Calculated properties

| crystal | space group | system | theory | net spin magnetization summed over all Cu sites [electrons] | net spin magnetization summed over all Hf sites [electrons] | net spin magnetization summed over all O sites [electrons] | net spin magnetization summed over all Sn sites [electrons] |
|---|---|---|---|---|---|---|---|
| monoclinic HfO2 | P21/c | Sn on Hf's site next to interstitial Cu, charge +2, spin 1/2, about C1 symmetry | r2SCAN on HSE06 geometries | 0.58 | -0.01 | 0.43 | 0.00 |